Computed values

At the r2SCAN+rVV10//rev-vdW-DF2 level, the reaction Ru(Me-amd)2(CO)2* → Ru(Me-amd)(CO)2* + Me-amd* on Ru(0001) precovered with 5.0 H per nm² (1.59 nm² cell, Me-amd: N,N'-dimethylacetamidinate) (remark: the same calculation in rev-vdW-DF2 missed its lab check on clean surfaces' barriers; the search may have missed a lower arrangement of the layer) shows an activation barrier from the adsorbed reactant of 0.42 eV and an energy of the transition state relative to the gas-phase reactant of -4.91 eV.
According to HSE06 ΔSCF on r2SCAN+rVV10 geometries, a surface O atom (bonded to 2 Hf, and to Si of the adsorbate; 2.3 Å below the adsorbate-free surface's top heavy atom) beside reacted SiCl4 (split into Cl3Si (on O) and Cl (on Hf)) on HfO2 (amorphous, 6.7 surface F per nm²) (adsorbate coverage of 0.84 per nm²) (remark: its lab check passed, but had no case like this; one small patch, and a learned potential made the glass; the surface is metastable, as it has a lower form; other products may be lower) has a core-level O 1s binding energy (from the vacuum level of the adsorbate-free surface, calibrated to one measured line) of 537.62 eV and a core-level O 1s binding-energy shift (relative to the substrate's own line) of 1.99 eV.
At the harmonic transition-state theory on RPBE//rev-vdW-DF2 level, the decomposition of SiH3Cl* to SiH2Cl* + H* over silicon-terminated CoSi2(111) with preadsorbed cobalt (5.4 atoms/nm²) (cell cross-section 1.12 nm^2) (remark: an adsorbed state may be short-lived; it may split as it lands; DFT didn't follow the whole path) shows a log10 of the forward rate constant in s⁻¹ (200 °C) of 12.8, a log10 of the forward rate constant in s⁻¹ (300 °C) of 12.8 and a log10 of the forward rate constant in s⁻¹ (400 °C) of 12.8.
At the DFT (LDA) level, t-Hf0.5Zr0.5O2:Ho (P42/nmc) with 18.8% Ho on the cation sublattice and 4.69% charge-compensating V_O on the O sublattice (zero pressure, one Hf13Zr13Ho6O61 SQS) (remark: the same calculation in r2SCAN+rVV10 missed its lab check; the polar phase is strongly distorted; a more distorted form of the stress-free polar phase is lower; the tetragonal cell is distorted, and is tetragonal only on average; nearer to cubic than to tetragonal) shows an energy relative to the polar Pca21 phase of -80.4 meV per formula unit.
According to collision-limit rate theory on ωB97M-V//ωB97X-D3(BJ), the gas-phase reaction Al(OH)2F + H2O → Al(OH)3 + HF (remark: this method missed its lab check on rates; no saddle was found, and the real rate may be far lower) has a log10 of an upper bound on the reaction probability per collision (100 °C, high-pressure limit) of -7.2, a log10 of an upper bound on the reaction probability per collision (200 °C, high-pressure limit) of -5.8, a log10 of an upper bound on the reaction probability per collision (300 °C, high-pressure limit) of -4.9 and a log10 of an upper bound on the reaction probability per collision (400 °C, high-pressure limit) of -4.3.
At the ωB97M-V//ωB97X-D3(BJ) level, the gas-phase dissociation Ni(OH)(iPr-amd)⁺ → Ni(OH) + iPr-amd⁺ (rearranged) (iPr-amd: N,N'-diisopropylacetamidinato) (remark: not checked against measurements; a ground state's spin is unsure) shows a dissociation energy at 0 K of 1.94 eV.
According to DFT (r2SCAN), the vacancy-H pair (V_Sr–H_i) in tetragonal strontium titanium trioxide (space group I4/mcm, no. 140) (charge -1, Cs symmetry, local vibrational mode: the highest of 2, mainly a stretch of O-H) (remark: the perfect host has unstable modes in r2SCAN) has a harmonic wavenumber of 3717 cm-1, a harmonic wavenumber (D in place of the defect's H) of 2704 cm-1 and a harmonic wavenumber (¹⁸O in place of ¹⁶O at an O 0.97 Å from the defect's H) of 3705 cm-1.
According to r2SCAN ΔSCF on HSE06 geometries, an added F atom (bonded to 1 Si at 1.60 Å; 0.4 Å into the amorphous SiO2 from the Si0.5Ge0.5/SiO2 interface at the channel's upper face) at a Si dangling bond (backed by one Ge, one O and one Si) with added F (charge 0; 0.2 Å into the Si0.5Ge0.5 from the Si0.5Ge0.5/SiO2 interface at the channel's upper face) in a stack of Si0.5Ge0.5(001) channel strained to Si with HfO2/SiO2 as gate dielectric (remark: atoms' shifts narrowly missed their lab check; one small model of the interface; the alloy is an ordered stand-in) has a core-level F 1s binding energy (from the valence band maximum of Si0.5Ge0.5, calibrated to one measured line) of 685.99 eV.
At the r2SCAN with HSE06 band edges level, a Sb atom occupying a Zn lattice site in zinc-blende ZnS (space group F-43m, no. 216) (remark: a further charge may be stable) shows a lowest stable charge of -1 e.
At the CCSD(T)//ωB97X-D3(BJ) level, the gas-phase dissociative electron attachment e⁻ + MoO2Cl2(AsH3) → MoOCl2(AsH3) + O⁻ (remark: not checked against measurements; some of this molecule's thresholds have a large triples correction; a ground state's spin is unsure) shows a thermochemical threshold energy at 0 K of 4.31 eV.
According to DFT (r2SCAN), a Ni atom occupying a Hf lattice site in tetragonal hafnium(IV) silicate (space group I4_1/amd, no. 141) (remark: this charge state isn't settled) has a distance from the Ni atom to its nearest neighbour, O (charge 0) of 1.93 Å and a displacement of the Ni atom from the lattice site (charge 0) of 0.49 Å.
At the r2SCAN on HSE06 geometries level, the Ga-In pair (Ga_Sn–In_Sn) in rutile tin(IV) oxide (space group P4_2/mnm, no. 136) (charge -1, spin 1/2, about Cs symmetry, nucleus: In with 6 O at 2.11 to 2.28 Å, part of the defect, 2.28 Å from the atom with the most spin) (remark: the isotropic part lacks core polarization) shows an isotropic ¹¹⁵In hyperfine coupling a of -58.7 MHz and an axial ¹¹⁵In hyperfine coupling b (A∥ = a + 2b) of -2.14 MHz.
At the r2SCAN on r2SCAN+rVV10 geometries level, a Cl atom (bonded to Zr of the surface; accepting an H bond from O) of reacted HfCp2Cl2 (split into C10H10ClHf (on O) and Cl (on Zr)) on hydroxylated (-111) surface of monoclinic ZrO2 with 4.5 bridging OH groups per nm² (adsorbate coverage of 0.75 per nm²) (remark: other products may be lower) shows a Bader charge of Cl (ground state) of -0.74 e, a Bader charge of Cl (with the core hole, counting its charge) of 0.02 e and an adsorbate's gain of Bader electrons with the core hole (which overstates the charge transfer) of 0.18.
At the r2SCAN+rVV10 level, an initially adsorbate-free β-Si3N4(0001) surface in a rearranged configuration, carrying adsorbed Cl at 5.3/nm² (1.50 nm^2 surface supercell) (remark: a rebuilt layer, which a real surface needn't reach) shows a shift of the vacuum level from the unmodified surface (against the potential deep in the slab) of 0.44 eV.
According to r2SCAN+rVV10 on rescaled r2SCAN geometries, diffusion of interstitial I in orthorhombic rhodium monosilicide (space group Pnma, no. 62) (stable configuration: substitutional I on the Si sublattice plus the ejected Si atom) (remark: not checked against measurements; the lowest interstitial has a host atom off its site, which may take a high barrier to reach; the small cell strains the interstitial, raising its energy; the small cell strains the saddle, raising its energy; a lower path may have been missed) has a migration barrier for diffusion within the (100) plane (without zero-point energy) of 3.08 eV and a migration barrier for diffusion within the (100) plane (with zero-point energy from r2SCAN) of 3.07 eV.
According to RPBE + harmonic transition-state theory on rescaled rev-vdW-DF2 geometries and vibrations, out-diffusion of N at Si-terminated C49-TiSi2(021) (axes a < c < b, 1.2 N atoms/nm², from its most stable site 2.37 to 4.73 Å deep to that up to 2.37 Å deep) (remark: not checked against measurements; the real surface would probably be partly covered by its own adatoms) has a log10 of the rate constant in s⁻¹ (200 °C) of 2.1, a log10 of the rate constant in s⁻¹ (300 °C) of 4.0 and a log10 of the rate constant in s⁻¹ (400 °C) of 5.4.
At the r2SCAN+rVV10 level, an O atom (in C3H9O4Si; bonded to C and Si; accepting an H bond from O) of the adsorbed product of the step O-SiMe2(OMe)* + O3 → O-SiMe(OMe)(OOOMe)* (earlier: SiMe2(OMe)2 binds at O-H and loses OMe as MeOH) on α-cristobalite SiO2(101) with 4.9 single silanols per nm² (coverage 0.61 per nm²) (remark: the product may have lower forms) shows a bond length O-C of 1.43 Å, a bond length O-Si of 1.64 Å, a hydrogen-bond length from H to its acceptor (accepted from O) of 1.72 Å and a height above the adsorbate-free surface's top heavy atom of 1.6 Å.
At the rev-vdW-DF2 level, gaseous AlC10H17N2, the monomer of Al2(C9H14N2)2(Me)2 (C9H14N2 has SMILES CC(C)(C)[N-]Cc1ccc[n-]1) (from the C2/c crystal, 4 f.u. per primitive cell) shows a dipole moment of 3.29 D.
According to RPBE on r2SCAN geometries, the recoil ejection of W from the surface of W(110), with half a layer of O in threefold hollows (2×1) (kick along the outward normal to the W atom, which has 10 W-W and 2 W-O bonds to the surface and lies 1.14 Å below the highest atom, 1.13 nm² cell at 0 K) (remark: the same calculation in r2SCAN missed its lab check on differences between elements' cohesive energies; the free atom's calculated spin isn't the real one's) has a frozen-atom removal energy (to take neutral W far away with every atom frozen) of 10.36 eV.
At the PW6B95-D3(BJ)//ωB97X-D3(BJ) level, the encounter complex in the gas-phase protolytic reaction of MoF5 with CH3OH yielding Mo(CH3O)F4 and HF (multiplicity = 2) (remark: not checked against measurements) shows an enthalpy at 298 K relative to the separated reactants of -96.2 kJ/mol.
According to RPBE on rescaled r2SCAN geometries, a free-standing 0.97 nm diameter [0001] nanowire of Pd2Al3 (space group P-3m1) (24 atoms per repeat, as Al14Pd10, 300 K, current along the wire) (remark: not checked against measurements) has a ballistic conductance of 6.61 G₀, a ballistic conductance per cross-sectional area of 0.673 ×10¹⁵ S/m², a ratio to the bulk's ballistic conductance per area of 1.48 and a ratio to the bulk's conductivity (at the same constant relaxation time) of 0.956.
According to ωB97M-V/SMD//B3LYP-D4, the cleavage by aqueous HBr of the Ti–N bond in a Ti(OH)3-NHTi(OH)3 cluster modeling the oxidized surface of titanium nitride (3 extra explicit H2O, [preassociated etchant] = 1 M, via initial coordination of the entering group to the metal) (remark: this method missed its lab check; rough, as its top isn't a saddle; the metal has fewer neighbors than in many solids, so may react far more easily than its film; the metal may hold too few waters; ωB97M-V's barriers on metals are below measured ones; forms with a further bridge, which can be much lower, were left out) has a log10 of the Eyring rate per bond in s⁻¹ (25 °C, 1 mol/L of preassociated etchant) of 7.1.
According to hybrid DFT (HSE06), Cr on Ti's site in rutile TiO2 (space group P42/mnm) (charge -1, spin 3/2, about D2h symmetry, nucleus: Cr with 6 O at 1.98 to 2.00 Å, part of the defect and with the most spin) (remark: transition-metal guests' couplings missed their lab check; the orbital term is left out, and may be large) has an isotropic ⁵³Cr hyperfine coupling a of 30.6 MHz and an axial ⁵³Cr hyperfine coupling b (A∥ = a + 2b) of 0.92 MHz.
At the DFT (r2SCAN) level, an O atom (bonded to 2 Ga and 2 Zn; 3.10 Å from the defect) at an O vacancy (charge +2; the missing O was bonded to 1 Ga and 2 Zn; nearest metals Zn at 1.9 Å, Ga at 2.4 Å, Zn at 2.4 Å, Ga at 2.7 Å and Zn at 2.8 Å) in non-crystalline Ga-Zn oxide of metal composition Ga:Zn = 1:1 (remark: not checked against measurements; a learned potential made the glass; without the cell's charged background, about 0.2 eV higher per unit of positive charge; with the core hole its sign may differ) shows an initial-state O 1s binding-energy shift (relative to its element's mean in the defect-free film) of 0.14 eV and an initial-state O 1s binding-energy shift (relative to the same atom without the defect) of -0.58 eV.
At the HSE06 ΔSCF on r2SCAN+rVV10 geometries level, an N atom (in C12H31MoN4; bonded to 2 C and Mo; accepting an H bond from O) of reacted Mo(NtBu)2(NMe2)2 (turned into C12H31MoN4 (with H from the slab, on O)) on Si(100)-(2×1), with one OH and one H on each dimer, and every OH on the same side of the row (coverage 0.42 per nm²) (remark: its lab check passed, but had no case like this; the surface is metastable, as it has a lower form; other products may be lower) shows a core-level N 1s binding energy (from the vacuum level of the adsorbate-free surface, calibrated to one measured line) of 402.35 eV.
According to r2SCAN+rVV10, the polar Pca2₁ phase of Hf0.5Zr0.5O2 with 6.25 cat.% Er and compensating vacancies on 1.56% of O sites (in-plane lattice fixed to the polar phase's (111) plane at 0% biaxial strain, most stable orientation of this phase, one Hf15Zr15Er2O63 special quasirandom structure) has an effective coordination number of Er of 6.4, a mean bond length of Er of 2.248 Å, an effective coordination number of Hf of 6.7, a mean bond length of Hf of 2.131 Å, an effective coordination number of Zr of 6.6 and a mean bond length of Zr of 2.142 Å.
According to DFT (r2SCAN), an O atom (bonded to 2 Ga and 1 Zn; 3.94 Å from the defect) at interstitial H (charge +1; as a hydroxyl; nearest metals Ga at 2.3 Å, Zn at 2.6 Å, Zn at 2.6 Å, Ga at 3.1 Å and Zn at 3.1 Å) in non-crystalline Ga-Zn oxide of metal composition Ga:Zn = 2:1 (remark: not checked against measurements; a learned potential made the glass; without the cell's charged background, about 0.2 eV higher per unit of positive charge; with the core hole its sign may differ) has an initial-state O 1s binding-energy shift (relative to its element's mean in the defect-free film) of 0.04 eV and an initial-state O 1s binding-energy shift (relative to the same atom without the defect) of 0.01 eV.
At the r2SCAN with a full core hole level, an O atom (neighbours Zn at 2.01 Å (which has 4 O), Zn at 2.02 Å (4 O), In at 2.07 Å (4 O), Zn at 2.13 Å (5 O); 2.55 Å from the defect) at an O vacancy (charge 0; the missing O was bonded to 3 In and 2 Zn; nearest metals In at 1.5 Å, Zn at 2.2 Å, Zn at 2.3 Å, In at 2.6 Å and In at 2.6 Å) in amorphous In-Zn oxide (In:Zn = 1:5) (remark: such values missed their lab check; a learned potential made the glass) shows a shift of the onset of the O K-edge absorption (relative to the same atom without the defect) of -0.98 eV and a shift of the centroid of the O K-edge absorption (relative to the same atom without the defect) of -0.36 eV.
At the HSE06 on r2SCAN geometries level, an O atom (neighbours Ga at 1.87 Å (which has 4 O), Zn at 1.95 Å (4 O), In at 2.11 Å (3 O); 3.5 Å from the defect) at an O vacancy holding one H (charge 0; as H on metal; the missing O was bonded to 1 In, 1 Ga and 2 Zn; nearest metals In at 1.6 Å, Zn at 2.3 Å, Zn at 2.4 Å, Ga at 2.4 Å and Ga at 3.5 Å) in amorphous In-Ga-Zn-O (In:Ga:Zn = 1:1:2) (remark: a learned potential made the glass; this form is never the stable one in HSE06) shows a net s spin on the atom (in its PAW sphere) of 0.008 electrons and a net p spin on the atom (in its PAW sphere) of 0.068 electrons.
At the RPBE//rev-vdW-DF2 level, CH(ads) on the mixed Sc–Si termination of ScSi(010) (unit cell edges c < a < b) (remark: the same calculation in rev-vdW-DF2 missed its lab check) shows a formation energy (against CH4(g) and H2(g)) of 1.67 eV.
According to ωB97M-V/SMD//B3LYP-D4, Si–O bond cleavage by aqueous OH⁻ in the low-k organosilicate cluster model Si(CH3)(OH)2-OSiH3 (explicit solvation by 6 further H2O, 1 mol dm⁻³ etchant, by an associative mechanism) (remark: this method missed its lab check; the change with temperature is unreliable) has a Gibbs energy barrier at 80 °C (largest rise from the reactants or any minimum reached first) of 62.4 kJ/mol and a log10 of the Eyring rate per bond in s⁻¹ (80 °C, 1 mol/L of etchant) of 3.6.
At the DFT (r2SCAN) level, a Pt atom occupying a Ga lattice site in 3C-gallium monophosphide (spin-polarized, total moment 1 μB at charge state -2 and 0 μB at charge state -3) (remark: such values missed their lab check) shows an emission width at 0 K (hole capture at charge -3) of 0.14 eV.